First-principles data

bare W(110) surface, reaction ZrCp(NMe2)3 → C11H22N3Zr* + H* (by C-H scission; ZrCp(NMe2)3 = (cyclopentadienyl)tris(dimethylamido)zirconium) at a full inhibitor layer of aniline (bound by aniline → C6H6N* + ½ H2; 2.0 per nm²), 1.48 nm² cell, gas at 10 Pa / transition-state theory on optB88-vdW//r2SCAN+rVV10 (remark: not checked against measurements; assumes that the H is carried off; its electronic state is in doubt; with estimated vibrations) / log10 of the net rate per site in s⁻¹ at 150 °C, ignoring competing reactions: -0.1 / log10 of the net rate per site in s⁻¹ at 250 °C, ignoring competing reactions: -1.4 / log10 of the net rate per site in s⁻¹ at 350 °C, ignoring competing reactions: -2.3
wurtzite AlN alloyed with Sr and Hf at 8.33% and 8.33% of the cation sites, respectively, stress-free, one quasi-random Al40Sr4Hf4N48 cell / LDA (remark: not checked against measurements) / lattice constant a: 3.197 Å / unit-cell dimension along the c axis: 5.047 Å
amorphous In-Ga-Zn oxide (In:Ga:Zn = 4:2:3), O atom (bonded to 2 Ga and 2 Zn at 1.84 to 2.17 Å), defect-free, quenched sample 1 / LAK on r2SCAN geometries (remark: such values missed their lab check; a learned potential made the glass) / ¹⁷O quadrupole coupling constant (C_Q): -2.46 MHz
amorphous In-Ga-Zn oxide (In:Ga:Zn = 2:1:2), In atom (bonded to 5 O; to 6 O without the defect; 2.37 Å from the defect) at an O vacancy (charge +2; the missing O was bonded to 2 In, 1 Ga and 1 Zn; nearest metals Zn at 2.0 Å, Ga at 2.4 Å, In at 2.4 Å, In at 2.4 Å and Zn at 3.2 Å) / r2SCAN (remark: not checked against measurements; a learned potential made the glass; includes a lasting rearrangement of the glass; without the cell's charged background, about 0.2 eV higher per unit of positive charge; with the core hole its sign may differ) / In 1s binding energy shift without final-state effects, relative to the In average in the defect-free film: 0.21 eV / initial-state In 1s core-level shift (CLS) from the same atom's binding energy in the pristine structure: 0.49 eV
gaseous BHF, name: fluorohydridoboron / ωB97X-D3(BJ) / zero-point energy correction: 0.302 eV
hydroxylated bixbyite In$_{2}$O$_{3}$(111) surface with a bridging OH density of 3.4 nm⁻², reaction O-H* + InCp → O-In* + CpH (first ligand exchange), 1.78 nm² cell / transition-state theory on RPBE//r2SCAN+rVV10 (remark: r2SCAN+rVV10 missed its lab check on barriers; a higher saddle may lie on the way; a lower path may exist) / log10 r (r in s⁻¹ per free site), from the gas phase at 1 Torr and 300 °C: -5.3 / log10 r (r in s⁻¹ per free site), from the gas phase at 1 Torr and 400 °C: -4.2 / log10(k/s⁻¹) from the adsorbed state at 100 °C: -3.6 / log10(k/s⁻¹) from the adsorbed state at 200 °C: -0.1 / log10(k/s⁻¹) from the adsorbed state at 300 °C: 2.3 / log10(k/s⁻¹) from the adsorbed state at 400 °C: 3.9
HCOOH adsorbed on an amorphous SiO$_{2}$ surface with 2.1 –OTMS and 2.1 OH per nm², coverage 0.69 per nm², intact / RPBE-D3//r2SCAN+rVV10 (remark: not checked against measurements; distant slab atoms move, so it may depend on the cell's size; one small patch, and a learned potential made the glass; the surface is metastable, as it has a lower form; at best metastable, as a reacted form is lower in r2SCAN+rVV10) / adsorbate binding energy E$_{b}$ (more negative = stronger binding): -0.50 eV
the reaction Rh(C2H4)2(acac)* + O* → Rh(C2H4)2* + CH3C(O)2CHC(CH3)O* on Rh(211), acac: acetylacetonate / harmonic transition-state theory on optB88-vdW//rev-vdW-DF2 (remark: the same calculation in rev-vdW-DF2 missed its lab check on barriers; a pose with a barely broken bond is lower; only an estimate, as no saddle converged) / 300 °C reverse rate constant per site at unit coverages, log10(k/s⁻¹): 3.8
S at the Ir Σ3 (112)[1-10] symmetric tilt GB (fcc), one solute atom per 0.72 nm² / r2SCAN (remark: not checked against measurements) / surface binding energy of the solute relative to a substitutional site in bulk Ir, negative for binding, for the site inherited from the cleaved boundary: -3.71 eV
gaseous Ru(NMe2)2⁻, quartet, anion of: bis(dimethylamido)ruthenium / ωB97X-D3(BJ) (remark: a ground state's spin is unsure) / ruthenium–nitrogen distance (centre to ligand): 2.013 Å / bond angle ∠(N–Ru–N): 180 °
gas-phase reaction e + LaCl$_{2}$ → LaCl + Cl⁺ + 2e / r2SCAN-D4//ωB97X-D3(BJ) (remark: not checked against measurements; a ground state's spin is unsure) / thermochemical onset at 0 K: 18.24 eV
interstitial C at the asymmetric 64° grain boundary (8 -9 1 12)/(3 2 -5 -18) in hcp Ru, site ranked 32 of 106 from the most stable by a learned potential, 0.8 solute atoms per nm² / LAK + Landauer transport (remark: the same calculation in r2SCAN missed its lab check on pure metals' clean boundaries) / additional specific resistance due to the solute: 0.020 fΩ m² / area-normalized resistance: 0.719 fΩ m² / mean reflection coefficient for electrons arriving from the (8 -9 1 12) grain: 54.5 % / mean reflection coefficient for electrons arriving from the (3 2 -5 -18) grain: 56.4 % / conductance per area from the Landauer formula: 0.7718 ×10¹⁵ S/m²
wurtzite AlN alloyed with In and Y at 4.17% and 4.17% of the cation sites, respectively, stress-free, one quasi-random Al44In2Y2N48 cell, single domain / HSE06 (remark: not checked against measurements) / piezoelectric coefficient e$_{33}$: 1.58 C/m² / piezoelectric coefficient e$_{31}$: -0.62 C/m² / piezoelectric coefficient e$_{15}$: -0.34 C/m² / effective piezoelectric stress coefficient e$_{31}$,f of a clamped film: -1.14 C/m²
GaAs, O interstitial (O$_{i}$), neutral / r2SCAN + T-matrix and Boltzmann transport (remark: this method missed its lab check; rough, as an atom is too loosely held to be harmonic; its structure depends on the supercell's size) / phononic thermal conductivity at room temperature with 1 × 10¹⁷ defects per cubic centimeter: 42.5 W m-1 K-1 / lattice component of the thermal conductivity at room temperature with 1 × 10¹⁸ defects per cm³: 42.3 W m-1 K-1 / κ$_{L}$ at room temperature with 1 × 10¹⁹ defects/cm³: 40.3 W m-1 K-1 / phonon thermal conductivity at room temperature and a defect density of 1 × 10²⁰ cm⁻³: 29.9 W m-1 K-1 / κ$_{ph}$ (T = 300 K, n$_{def}$ = 1 × 10²¹ cm⁻³): 12.9 W m-1 K-1
the reaction Ni(dmap)* → Ni(CH3N(CH3)CH2C(CH3)O)* + H* on Al/Ni-terminated NiAl(110), dmap: 1-dimethylamino-2-propoxide / RPBE//rev-vdW-DF2 (remark: the barrier may be too low, as DFT didn't follow the whole path) / forward activation barrier from the adsorbed reactant: 1.16 eV
germanium-doped ZrO$_{2}$ in the polar Pca2_1 phase, Ge on 6.25% of cation sites, (001) film at 0% biaxial strain, one quasi-random Zr30Ge2O64 cell / HSE06 on r2SCAN+rVV10 geometries (remark: not checked against measurements) / calculated energy band gap (counting any defect levels): 5.44 eV
non-crystalline Ga-Zn oxide of metal composition Ga:Zn = 1:1, Ga atom (with a share of the trapped electrons; neighbours O at 1.82, 1.90 and 1.90 Å; nearest metal Ga at 2.36 Å; 1.72 Å from the defect) at an O vacancy (charge 0; the missing O was bonded to 3 Ga; nearest metals Ga at 1.5 Å, Ga at 1.7 Å, Ga at 2.7 Å, Zn at 3.1 Å and Zn at 3.2 Å) / r2SCAN (remark: a learned potential made the glass) / change in s-orbital occupation in the atomic sphere relative to the same atom in the defect-free structure: 0.08
β-ZrF$_{4}$ (-111) facet, reaction ZrBr2* + 2 F* → Zr vacancy + ZrF2Br2(g) at a top Zr atom (originally bonded to 6 F), 1.80 nm² cell / HSE06-D3(BJ)//r2SCAN+rVV10 (remark: not checked against measurements; a state may be metastable) / E$_{des}$ of the etch product: 2.11 eV
fluorinated beta-Ga$_{2}$O$_{3}$(010), 11.6 F/nm², top Ga atom (originally bonded to 3 F and 2 O) carrying 3 OiPr (the surface has 3 F fewer), 1.37 nm² cell / r2SCAN+rVV10 (remark: a state may be metastable; the surface is metastable, as it has a lower form) / Bader partial charge on the gallium atom: 2.04 e / Q$_{Bader}$(ligands, total): -1.76 e / outward shift of the Ga atom: 0.16 Å / shortest gallium–surface bond length: 1.90 Å / N$_{b}$(Ga–surface), remaining: 3
RbBi2 in Fd-3m, r2SCAN structure / LAK (remark: without dispersion, so weakly bound layers or chains may lie too far apart) / G/A (ballistic) across (001): 0.512 ×10¹⁵ S/m² / G/A (ballistic) across (110): 0.521 ×10¹⁵ S/m² / G/A (ballistic) across (111): 0.464 ×10¹⁵ S/m²
interstitial O in amorphous In-Ga-Zn oxide (In:Ga:Zn = 3:1:1), at a site where it rests at charge 0 as a peroxide ion, with O bonded to In at 2.16 Å, In at 2.26 Å, In at 2.42 Å, and O bonded to In at 2.23 Å, In at 2.30 Å, In at 2.35 Å / HSE06 (remark: a learned potential made the glass; not checked against measurements, and a related check on crystals missed; a single hole may be bound too weakly; one site in one model) / (0/1−) level's depth below the conduction band minimum: 0.02 eV / (1−/2−) level's depth below the conduction band minimum: 0.81 eV / (0/1−) level relative to the valence band maximum: 2.27 eV / (1−/2−) level relative to the valence band maximum: 1.48 eV
interstitial H near the interface of amorphous HfO2 on amorphous SiO2, 0.8 Å into the amorphous SiO2 from interface 1, bonded to 1 O at charge +1, bonded to 1 Hf at charge -1 / HSE06 (remark: one site in one model; a metastable level; the H stays a proton, with its electrons on the stack's own atoms; not converged with the cell's size; this method missed its lab check; includes rebonding) / optical (vertical) transition level ε$_{opt}$(0→+1) with respect to the valence band maximum of amorphous HfO$_{2}$: 3.11 eV / E$_{relax}$ after vertical transition (0 → +1): 1.80 eV / total mass-weighted displacement, +1/0: 11.5 amu^½ Å
one Pd atom on a perfect, vacancy-free 1H-MoSe$_{2}$ ML sheet (freestanding) / rev-vdW-DF2 on r2SCAN+rVV10 geometries (remark: the same calculation in r2SCAN+rVV10 missed its lab check) / E$_{ads}$ at the most favorable site, referenced to the isolated atom, positive for binding: 2.17 eV / transition-state energy relative to the isolated atom, for passage through the sheet: 1.14 eV
surface step H$_{2}$O* + F* → HF* + OH* on an Mo(110) slab carrying 10.7 preadsorbed F atoms per nm², 1.12 nm² cell / RPBE//rev-vdW-DF2 (remark: the layer rearranges into a higher form than its reference, and a lower one may exist; the layer has a lower arrangement that the search missed) / ΔE‡ from the separately adsorbed reactants: 0.56 eV
NaCl-type GaN with 12.5% Zn and 12.5% Zr substitution on the cation sublattice, stress-free, one quasi-random Ga36Zn6Zr6N48 cell / PBEsol (remark: the same calculation in r2SCAN+rVV10 missed its lab check) / energy relative to the wurtzite-type (B4) structure: 566.0 meV per formula unit
orthorhombic TiSi in Pnma, random distribution of Ti on the Si sublattice, 12.0 per 100 lattice sites, or 24% of the Si sites, atoms at rest, averaged over directions / PBEsol + Kubo-Greenwood (remark: not checked against measurements; may be somewhat high, as the method gives the perfect crystal a resistivity too; the host has few or slow carriers, so it may be off severalfold; run without spin, though such a defect may be magnetic; the lattice partly rebuilt itself on relaxing; a cell changed shape, which a film might not allow) / ρ$_{res}$: 180 μΩ·cm / residual resistivity per unit defect concentration: 15 μΩ cm per % of sites
an extra Cu atom in hydrogenated amorphous silicon, with 10% H, charge +1, mean over cells / r2SCAN (remark: a learned potential made the glass) / total spin magnetic moment at the initial NEB endpoint: 0 μ_B / Cu nearest-neighbor distance before migration: 2.34 Å / lattice strain energy of the amorphous network before the migration jump: -0.03 eV
formation of [Fe(C$_{3}$H$_{5}$NO$_{2}$S)(H$_{2}$O)$_{3}$]⁺ from [Fe(H$_{2}$O)$_{6}$]³⁺ and C$_{3}$H$_{5}$NO$_{2}$S²⁻ in aqueous solution with release of 3 H$_{2}$O, ligand, in any protonation state: L-cysteinate / r2SCAN-D4/SMD//B3LYP-D4 with no outer waters (remark: the same calculation in ωB97M-V/SMD missed its lab check; the method's mean absolute error on like measurements is 8.8 log units; a ligand is largely a radical, so the oxidation state is only formal) / common logarithm of the equilibrium binding constant at 25 °C: 48.7
amorphous form of InGaZnO$_{4}$, O atom (neighbours Ga at 1.85 Å (which has 4 O), In at 2.05 Å (5 O), Zn at 2.09 Å (5 O); 2.68 Å from the defect) at an O vacancy (charge +2; the missing O was bonded to 1 In, 1 Ga and 1 Zn; nearest metals Ga at 2.3 Å, In at 2.5 Å, Zn at 2.7 Å, Ga at 2.7 Å and Ga at 3.2 Å) / HSE06 on r2SCAN geometries (remark: such values missed their lab check; a learned potential made the glass) / ¹⁷O quadrupole coupling constant (C_Q): 6.17 MHz / quadrupole asymmetry parameter η: 0.42
complexation of aqueous Ge(C$_{2}$O$_{4}$)(OH)$_{2}$(H$_{2}$O)$_{2}$ by C$_{2}$H$_{2}$O$_{4}$ to form Ge(C$_{2}$O$_{4}$)$_{2}$(H$_{2}$O)$_{2}$ plus 2 H$_{2}$O, ligand, in any protonation state: oxalate / ωB97M-V/SMD//B3LYP-D4 with no outer waters (remark: not checked against measurements, and ωB97M-V/SMD's mean absolute error on binding constants is 8.1 log units) / log K at 25 °C: 3.2 / standard free energy of reaction (ΔG°_r, 25 °C): -18.2 kJ mol⁻¹
GaN, Ir interstitial (Ir$_{i}$), net spin 1 μB at charge +2 and 0 μB at charge +1 / HSE06 (remark: one charge is never the lowest (negative U)) / (2+/1+) level relative to the valence band maximum: 0.94 eV / (2+/1+) level's depth below the conduction band minimum: 2.27 eV
A15 Mo$_{3}$Si / r2SCAN + Boltzmann transport (remark: this method missed its lab check) / phonon contribution to the electrical resistivity at 295 K: 13.0 μΩ·cm / phonon contribution to the electrical resistivity at 373 K: 17.0 μΩ·cm / phonon contribution to the electrical resistivity at 673 K: 32.0 μΩ·cm